With r2SCAN, we obtain for PdTi6S12 (C2/m) an elastic constant (C11) of 64.7 GPa, an elastic constant (C12) of 19.7 GPa, an elastic constant (C13) of 40.5 GPa, an elastic constant (C22) of 153 GPa, an elastic constant (C23) of 36.4 GPa and an elastic constant (C33) of 111 GPa.

With r2SCAN, we obtain for KLiRhF5 (C2/c) an electrons per atom (filled shells, K 3p) of 6.0, a band centre from the valence band top (filled shells, K 3p) of -11.61 eV, an electrons per atom (filled shells, Rh 4d) of 7.0, a band centre from the valence band top (filled shells, Rh 4d) of -2.01 eV, an electrons per atom (filled shells, F 2p) of 5.7 and a band centre from the valence band top (filled shells, F 2p) of -4.26 eV.

With r2SCAN, we obtain for La3Pd2ZnIn3 (P-62m) a formation energy of -0.79 eV/atom.

Calculations on V2Pd9Sb (P4/mmm) with r2SCAN+SOC yield an orbital moments (spins along c, V) of -0.009 μB, an orbital moments (spins along c, Sb) of 0.003 μB, an orbital moments (spins along a, V) of -0.002 μB and an orbital moments (spins along a, Sb) of 0.000 μB.

With r2SCAN shifted to the HSE06 gap+SOC, we obtain for La3BiO4Cl4 (Amm2) a refractive index at long wavelengths of 2.07, an electronic permittivity of 4.28, a refractive index at 589 nm of 2.12, a birefringence at long wavelengths of 0.068, a birefringence at 589 nm of 0.075 and a Abbe number of 29.

Calculations on CoMnCr2Se6 (R3) with r2SCAN yield an elastic constant (C11) of 134 GPa, an elastic constant (C12) of 54.4 GPa, an elastic constant (C13) of 62.8 GPa, an elastic constant (C33) of 113 GPa, an elastic constant (C44) of 40.6 GPa and an elastic constant (C14) of -5.7 GPa.

Calculations on CuZrF6 (I4/mmm) with r2SCAN+U yield a largest spin moment within a sphere of 0.85 μB.

With r2SCAN, we obtain for Fe6PdPt5 (Immm) an elastic constant (C44) of 104 GPa, an elastic constant (C55) of 143 GPa and an elastic constant (C66) of 102 GPa.

Calculations on MoNiPdPt (P4mm) with r2SCAN yield an electrons per atom (filled shells, Mo 4d) of 5.2, a band centre from the Fermi level (filled shells, Mo 4d) of -3.06 eV, an electrons per atom (filled shells, Ni 3d) of 8.8, a band centre from the Fermi level (filled shells, Ni 3d) of -1.93 eV, an electrons per atom (filled shells, Pd 4d) of 9.3 and a band centre from the Fermi level (filled shells, Pd 4d) of -2.83 eV.

With r2SCAN, we obtain for Ni2SiAs (Pbca) an elastic constant (C44) of 66.0 GPa, an elastic constant (C55) of 110 GPa and an elastic constant (C66) of 70.0 GPa.

Calculations on CaNi2Cu3 (P6/mmm) with r2SCAN yield an elastic constant (C11) of 176 GPa, an elastic constant (C12) of 81.9 GPa, an elastic constant (C13) of 84.9 GPa, an elastic constant (C33) of 241 GPa and an elastic constant (C44) of 63.3 GPa.

Calculations on Pd5Cu2Sb (I4/mmm) with r2SCAN yield a volume of 14.7 Å³/atom.

Calculations on K2TlBiF6 (R3) with r2SCAN shifted to the HSE06 gap+SOC yield an onset of direct absorption at 1 per μm of 4.90 eV, a calculated onset above band gap of 0.22 eV, an onset of direct absorption at 10 per μm of 5.07 eV, a direct absorption at 589 nm of 0.00 per μm and an efficiency of an ideal solar cell 0.5 μm thick by direct absorption of 0.0 %.

With r2SCAN, we obtain for MgNi2Cu (I4/mmm) a permittivity at 633 nm (ε1) of -6.3 and a permittivity at 633 nm (ε2) of 16.

With r2SCAN+rVV10, we obtain for C4H8N10O6 (P-1) an electron effective mass of 15.00 m_e.

Calculations on Tl2PbTcBr8 (P2/m) with r2SCAN+rVV10 yield a hole mass (at 17° from [101]) of 0.73 m_e, a hole mass (along b) of 0.98 m_e and a hole mass (at 21° from the normal to the bc plane) of 4.8 m_e.